crystal	space group	system	theory	result	observed
CsGeHgRbSe₄	I222	-	r²SCAN	ρ 5.273 g/cm^3; average nearest-neighbor distance 2.714 Å; lattice parameter a 7.057 Å; lattice parameter b 8.414 Å; lattice constant c 8.565 Å; average bond length from Rb to its 14 closest atoms 3.816 Å	-
F₂OSc₂Se	R-3m	-	HSE	ρ 4.678 g/cm^3; average nearest-neighbor distance 2.229 Å; lattice parameter a 3.680 Å; lattice constant c 40.48 Å; mean first-shell distance at the Sc site 2.202 Å	-
CaZnTe2	P-31m	-	r²SCAN	ρ 5.251 g/cm^3; average nearest-neighbor distance 3.018 Å; lattice parameter a 7.468 Å; lattice constant c 7.084 Å; average bond length from Ca to its 6 closest atoms 3.075 Å; average bond length from Zn to its 6 closest atoms 3.037 Å	-
C₃GeSi₄	P-43m	-	r²SCAN	ρ 3.625 g/cm^3; average nearest-neighbor distance 1.995 Å; lattice parameter a 4.661 Å; average bond length from C to its 4 closest atoms 1.966 Å; average bond length from Ge to its 4 closest atoms 2.195 Å	-
chalcopyrite copper gallium disulfide	-	-	r²SCAN	ρ 4.407 g/cm^3; average nearest-neighbor distance 2.294 Å; lattice parameter a 5.320 Å; lattice constant c 10.51 Å; average bond length from S to its 4 closest atoms 2.294 Å	density = 4.29 g/cm³ (chalcopyrite), a = 5.351, c = 10.484 Å (chalcopyrite, single crystal, X-ray diffraction)
Ba2TeCl2	P-3m1	-	r²SCAN	ρ 4.212 g/cm^3; average nearest-neighbor distance 3.221 Å; lattice parameter a 5.077 Å; lattice constant c 8.358 Å; average of the 7 shortest interatomic distances from the Ba site 3.327 Å	-
MnS₈Ta₃	R-3m	-	r²SCAN+rVV10	ρ 5.865 g/cm^3; average nearest-neighbor distance 2.453 Å; lattice parameter a 6.850 Å; lattice constant c 17.86 Å; average bond length from Mn to its 6 closest atoms 2.453 Å; average bond length from Ta to its 6 closest atoms 2.457 Å	-
VW3Se7Te	P3m1	-	r²SCAN+D3(BJ)	ρ 8.448 g/cm^3; average nearest-neighbor distance 2.536 Å; lattice parameter a 3.334 Å; lattice constant c 26.20 Å; average of the 6 shortest interatomic distances from the V site 2.488 Å	-
Ag2Ga2S3Te	P3m1	at 1 GPa	rVV10	ρ 4.968 g/cm^3; average nearest-neighbor distance 2.526 Å; average of the 4 shortest interatomic distances from the Ag site 2.480 Å	-
Ba₂O₂Sb₂Te₃	C2/m	-	r²SCAN	ρ 5.724 g/cm^3; average nearest-neighbor distance 2.494 Å; lattice parameter a 14.53 Å; lattice parameter b 4.357 Å; lattice constant c 10.14 Å; β (conventional cell) 122.5 degrees	-
AgAl₂Co₄Cu	Cmmm	-	r²SCAN	ρ 7.585 g/cm^3; average nearest-neighbor distance 2.559 Å; lattice parameter a 5.273 Å; lattice constant c 5.322 Å; average bond length from Cu to its 12 closest atoms 2.591 Å; average bond length from Ag to its 12 closest atoms 2.639 Å	-
Cs₂HgP₂Rb₂	R-3m	-	r²SCAN	ρ 3.873 g/cm^3; average nearest-neighbor distance 3.030 Å; lattice parameter a 6.146 Å; lattice constant c 27.50 Å; average of the 9 shortest interatomic distances from the Cs site 3.863 Å	-
CuNb₂Si₂	Immm	-	r²SCAN	ρ 6.996 g/cm^3; average nearest-neighbor distance 2.454 Å; lattice parameter a 3.692 Å; lattice parameter b 5.153 Å; lattice constant c 7.624 Å; average of the 4 shortest interatomic distances from the Cu site 2.307 Å	-
Au₂CuInSn₂	R3m	-	r²SCAN	ρ 10.10 g/cm^3; average nearest-neighbor distance 2.732 Å; lattice parameter a 4.535 Å; lattice constant c 22.42 Å; average of the 10 shortest interatomic distances from the Cu site 2.985 Å	-
B1 zinc(II) oxide	-	-0.5% strain applied along the [001] axis	HSE	ρ 6.929 g/cm^3; average nearest-neighbor distance 2.127 Å; shortest Zn–X distance (X in the first shell) 2.127 Å; d_max from Zn to its first coordination shell 2.141 Å; average lateral strain 0.191 %	unstrained ZnO (rock salt, Fm-3m): density = 6.91 g/cm³
Mg3CdRh4Ge2	Cm	-	r²SCAN	ρ 7.235 g/cm^3; average nearest-neighbor distance 2.546 Å; lattice parameter a 8.854 Å; lattice parameter b 5.629 Å; lattice constant c 7.543 Å; β (conventional cell) 115.0 degrees	-
AgAuCu₂	Pmmm	-	r²SCAN	ρ 12.40 g/cm^3; average nearest-neighbor distance 2.691 Å; lattice parameter a 2.833 Å; lattice parameter b 3.599 Å; lattice constant c 5.674 Å; average of the 12 shortest interatomic distances from the Ag site 2.745 Å	-
Br₃Cl₃Cs₂Te	Cm	-	r²SCAN	ρ 3.852 g/cm^3; average nearest-neighbor distance 2.894 Å; lattice parameter a 10.77 Å; lattice parameter b 10.88 Å; lattice constant c 7.654 Å; β (conventional cell) 134.7 degrees	-
MgPt₃	Cmmm	-	r²SCAN	ρ 16.59 g/cm^3; average nearest-neighbor distance 2.762 Å; lattice parameter a 5.623 Å; lattice parameter b 7.616 Å; lattice constant c 2.849 Å; average of the 12 shortest interatomic distances from the Mg site 2.785 Å	-
HfMoS₈W₂	P3m1	-	r²SCAN+rVV10	ρ 6.548 g/cm^3; average nearest-neighbor distance 2.440 Å; lattice parameter a 3.255 Å; lattice constant c 24.83 Å; average of the 6 shortest interatomic distances from the Hf site 2.486 Å	-
Al2S3	C2/m	-	r²SCAN	ρ 2.770 g/cm^3; average nearest-neighbor distance 2.362 Å; lattice parameter a 6.028 Å; lattice parameter b 10.43 Å; lattice constant c 6.093 Å; β (conventional cell) 110.0 degrees	Al2S3 (wurtzite, P63mc): density = 2.55 g/cm³
B₄NbNi	Cmmm	-	GGA-PBEsol	ρ 6.478 g/cm^3; average nearest-neighbor distance 1.875 Å; lattice parameter a 7.072 Å; lattice parameter b 9.014 Å; lattice constant c 3.134 Å; average of the 14 shortest interatomic distances from the Nb site 2.522 Å	-
I₆InPbSc	P312	-	HSE	ρ 4.590 g/cm^3; average nearest-neighbor distance 3.005 Å; lattice parameter a 7.922 Å; lattice constant c 7.510 Å; mean first-shell distance at the I site 2.899 Å	-
InLaLu₂	P4/mmm	-	GGA-PBEsol	ρ 9.082 g/cm^3; average nearest-neighbor distance 3.258 Å; lattice parameter a 3.513 Å; lattice constant c 8.941 Å; average of the 13 shortest interatomic distances from the Lu site 3.445 Å	-